Simulation summary

beta-NiAl was studied in revPBE, where its near-Fermi-level density of states (DOS, window half-width ≈ 0.2 eV) equals 0.417 states/eV per atom and its Fermi-surface average of v$_F$ equals 7.278 10⁵ m/s.
InSbO$_2$S$_2$ [Cmmm, orthorhombic] was studied in PBE (remark: doubtful), where its near-Fermi-level density of states (DOS, window half-width ≈ 0.2 eV) equals 0.047 states/eV per atom.
Within PBEsol, SmLaSb$_2$Te$_2$ [P4mm, tetragonal] is found to have a near-Fermi-level density of states (DOS, window half-width ≈ 0.2 eV) of 1.481 states/eV per atom, a spin polarisation near the Fermi level of 84.74 % and a maximum local spin moment of 5.319 Bohr magnetons.
Within PBE+rVV10L, cubic LaTiO3 [Pm-3m] (at 4 GPa) is found to have a near-Fermi-level density of states (DOS, window half-width ≈ 0.2 eV) of 0.408 states/eV per atom.
Within rev-vdW-DF2, GeSb$_2$SeTe$_3$ [R3m, rhombohedral] (+0.8% biaxial strain parallel to (0001)) (remark: doubtful) is found to have a near-Fermi-level density of states (DOS, window half-width ≈ 0.2 eV) of 0.272 states/eV per atom.
PtNiGeSi [Pm, monoclinic] (under 2.5 GPa) was studied in PBEsol, where its near-Fermi-level density of states (DOS, window half-width ≈ 0.2 eV) equals 0.263 states/eV per atom.
Within PBEsol, VPd$_3$Ni$_2$SiGe$_2$ [Pm, monoclinic] (+1.2% biaxial strain parallel to (001)) is found to have a near-Fermi-level density of states (DOS, window half-width ≈ 0.2 eV) of 0.675 states/eV per atom, a spin polarisation near the Fermi level of -17.45 %, a maximum local spin moment of 0.974 Bohr magnetons, an elastic strain energy of 1.638 meV/atom and a direction-averaged in-plane stress σ$_{ip}$ (positive for tension) of 1.528 GPa.
Within LDA+U, TiCl$_2$ [P$\bar{3}$m1, trigonal] is found to have a near-Fermi-level density of states (DOS, window half-width ≈ 0.2 eV) of 0.619 states/eV per atom, a Fermi-surface average of v$_F$ of 2.828 10⁵ m/s and a maximum local spin moment of 0.000 Bohr magnetons.
Within PBEsol, NaTiS$_2$ [R$\bar{3}$m, rhombohedral] (at the lattice parameters of NaCrS$_2$) is found to have a near-Fermi-level density of states (DOS, window half-width ≈ 0.2 eV) of 0.612 states/eV per atom, a Fermi-surface average of v$_F$ of 2.902 10⁵ m/s, a spin polarisation near the Fermi level of 20.20 % and a maximum local spin moment of 0.309 Bohr magnetons.
NiCu2Sn [Pmmn] (on the lattice of AgCu2Sn) was studied in LDA, where its near-Fermi-level density of states (DOS, window half-width ≈ 0.2 eV) equals 0.521 states/eV per atom.
Within LDA (VWN), TiSnTaS6 [P3m1] (+2% biaxial strain in the (0001) plane, other dimensions held) is found to have a near-Fermi-level density of states (DOS, window half-width ≈ 0.2 eV) of 0.331 states/eV per atom.
B2 PtTi [Pm$\bar{3}$m, cubic] was studied in PBE, where its near-Fermi-level density of states (DOS, window half-width ≈ 0.2 eV) equals 1.436 states/eV per atom and its Fermi-surface average of v$_F$ equals 3.854 10⁵ m/s.
ReSTe [P-3m1] was studied in rev-vdW-DF2, where its near-Fermi-level density of states (DOS, window half-width ≈ 0.2 eV) equals 0.727 states/eV per atom.
Within PBE+D3(BJ), HfZrSe$_2$Te$_2$ [Pm, monoclinic] (+1% [010] uniaxial strain) is found to have a near-Fermi-level density of states (DOS, window half-width ≈ 0.2 eV) of 0.200 states/eV per atom, an elastic strain energy of 0.578 meV/atom and a uniaxial normal stress (compression negative) of 0.796 GPa.
GaAlNAs [R3m, rhombohedral] (at the lattice parameters of GaAlNP) was studied in PBEsol, where its near-Fermi-level density of states (DOS, window half-width ≈ 0.2 eV) equals 0.202 states/eV per atom.
MgSiO$_2$I$_2$ [Pmm2, orthorhombic] was studied in LDA, where its near-Fermi-level density of states (DOS, window half-width ≈ 0.2 eV) equals 0.177 states/eV per atom.
Ni$_4$GeSi$_3$ [R3, rhombohedral] (-0.5% biaxial strain parallel to (0001)) was studied in PBEsol, where its near-Fermi-level density of states (DOS, window half-width ≈ 0.2 eV) equals 0.360 states/eV per atom.
Mg$_2$Co$_3$Ni$_3$C$_2$ [P$\bar{4}$m2, tetragonal] was studied in LDA, where its near-Fermi-level density of states (DOS, window half-width ≈ 0.2 eV) equals 0.560 states/eV per atom.
RuCo2Ni3Si3 [Amm2] (on the lattice of RuPd2Ni3Si3) was studied in PBE, where its near-Fermi-level density of states (DOS, window half-width ≈ 0.2 eV) equals 0.825 states/eV per atom, its spin polarisation near the Fermi level equals -31.21 % and its maximum local spin moment equals 0.856 Bohr magnetons.
In [P6$_3$/mmc, hexagonal] was studied in PBE (remark: doubtful), where its near-Fermi-level density of states (DOS, window half-width ≈ 0.2 eV) equals 0.442 states/eV per atom and its Fermi-surface average of v$_F$ equals 12.22 10⁵ m/s.
SnGe$_5$Si$_2$ [P3m1, trigonal] was studied in r2SCAN, where its near-Fermi-level density of states (DOS, window half-width ≈ 0.2 eV) equals 0.055 states/eV per atom.
TiGa [P4/nmm, tetragonal] (at the lattice parameters of TiAl) was studied in LDA, where its near-Fermi-level density of states (DOS, window half-width ≈ 0.2 eV) equals 0.957 states/eV per atom and its Fermi-surface average of v$_F$ equals 2.617 10⁵ m/s.
AgLiCuS2 [I-4m2] was studied in LDA, where its near-Fermi-level density of states (DOS, window half-width ≈ 0.2 eV) equals 0.541 states/eV per atom.
ScHf$_5$ [P$\bar{6}$2m, hexagonal] (under 2 GPa) was studied in r2SCAN, where its near-Fermi-level density of states (DOS, window half-width ≈ 0.2 eV) equals 0.600 states/eV per atom.